First-principles data

r2SCAN run on low-density amorphous structure of InGaZnO4 at 4.75 grams per cubic centimetre, O atom (bonded to 1 In, 1 Ga and 1 Zn; 3.20 Å from the defect) at interstitial H (charge +1; as a hydroxyl; nearest metals Ga at 2.5 Å, Ga at 2.5 Å, Zn at 2.6 Å, In at 2.9 Å and In at 3.2 Å) (remark: not checked against measurements; a learned potential made the glass; the structure isn't a minimum in HSE06; without the cell's charged background, about 0.2 eV higher per unit of positive charge; with the core hole its sign may differ) finished: initial-state O 1s core-level binding energy shift relative to the O average in the defect-free film = 0.32 eV, initial-state oxygen 1s core-electron binding energy minus that of the same atom without the defect = 0.49 eV